Formula & Space group & Case & Functional & Remark & Result \\
\hline
cubic diamond (C) & - & complex of beryllium on a lattice site and magnesium on a lattice site, charge -1, spin 1/2, about Cs symmetry, nucleus: C with 3 C at 1.49 to 1.51 Å and 1 Mg at 1.94 Å, 2.83 Å from the atom with the most spin, mean of 2 alike & HSE06 hybrid DFT & - & isotropic ¹³C hyperfine coupling constant 31.3 MHz; b(¹³C) (where A∥ = a + 2b) 12.0 MHz; Voronoi spin population of the atom 0.100 electrons; s-orbital spin population in the atom's PAW sphere 0.006 electrons; p-orbital spin population in the atom's PAW sphere 0.063 electrons \\
4H-SiC & P63mc & Pt on Si's site, 4H polytype, charge +1, spin 1/2, on the hexagonal site of Si, about Cs symmetry, nucleus: C with 3 Si at 1.88 to 1.91 Å and 1 Pt at 2.01 Å, 2.01 Å from the atom with the most spin, mean of 2 alike & r2SCAN on HSE06 geometries & in a test radical the isotropic part was over 25% off the all-electron value & isotropic ¹³C hyperfine coupling constant 7.69 MHz; b(¹³C) (where A∥ = a + 2b) 7.87 MHz \\